- Na3Li3ZnGa2 in Cm, no. 8: DFT (PBEsol) mean distance from Na to its 10 nearest neighbours 3.181 Å, mean distance from Li to its 10 nearest neighbours 3.133 Å